Calculated properties

monoclinic ordered Ta<sub>0.125</sub>Nb<sub>0.875</sub>As<sub>0.125</sub>P<sub>0.875</sub> (space group No. 3), neutral Nb vacancy (site 3 of 5), 32-atom cell, μ<sub>i</sub> = μ<sub>i</sub>(pure element)
functional: r2SCAN-L
remark: doubtful: it includes the strain energy of another functional's geometry
E<sub>f</sub>: 4.04 eV

2H-chromium disulfide, Al dopant on a Cr site, 1 of 8 replaced
functional: rVV10
lattice constant a: 3.138 Å
c lattice constant: 12.09 Å
average distance from the impurity site to the 6 nearest atoms: 2.390 Å
atomic volume change ΔΩ/Ω<sub>0</sub>: 2.215 %

ZrCu5 (space group P6/mmm), Mo substituting for Zr, 1 in 6
functional: OFR2
remark: doubtful: it includes the strain energy of another functional's geometry
energy of substitution: 2.70 eV

orthorhombic Ca<sub>5</sub>MgGa<sub>2</sub> (space group No. 69), neutral Ga vacancy, simulation box of 32 atoms
functional: r2SCAN+rVV10+SOC
near-Fermi-level density of states (DOS, window half-width ≈ 0.4 eV): 0.823 states/eV per atom